Simulation summary

crystal; symmetry; system; method; result
Nb₄N₅; I4/m, #87; uniaxially strained by +1.5% along [100]; HSE06; "DOS within ~0.2 eV of EF 0.160 states/eV per atom; strain energy 3.872 meV/atom; uniaxial stress (tension positive) 7.329 GPa"
Cu₂NbHfSi₄; P4mm, #99; in the TiNbCu₂Si₄ lattice; PBEsol; DOS within ~0.2 eV of EF 0.194 states/eV per atom
WC-type HfS; -; +1.2% biaxial strain parallel to (112̄0); BLYP; "DOS within ~0.2 eV of EF 0.076 states/eV per atom; strain energy 3.870 meV/atom; average in-plane normal stress (+ tensile, − compressive) 2.885 GPa"
NiAs-type AlAs; -; +2.4% equibiaxial strain in (0001), other strain components zero; optB88-vdW; "DOS within ~0.2 eV of EF 0.222 states/eV per atom; average Fermi velocity 6.369 10⁵ m/s; strain energy 11.18 meV/atom; average in-plane normal stress (+ tensile, − compressive) 3.754 GPa"